[r²SCAN+SOC] NiAuFe (I4mm, no. 107): calculated band gap = 0.00 eV
[rVV10] TlTeH (P-1, no. 2), under biaxial strain of +1.6% in the (100) plane, other dimensions fixed (remark: doubtful: the result may have an error that comes from the set-up or the analysis): lowest zone-center optical phonon frequency (negative if imaginary) = -94.35 cm⁻¹
[optB88-vdW] CrB-type VB (Cmcm), -1.2% biaxial strain in the (100) plane: DOS within ~0.2 eV of EF = 0.305 states/eV per atom, average vF = 3.925 10⁵ m/s, E_strain = 5.135 meV/atom, average of the two in-plane principal stresses (tension taken as positive) = -7.710 GPa
[HSE] Mg2Cs2PSb (P4mm, no. 99): calculated Eg^dir = 1.647 eV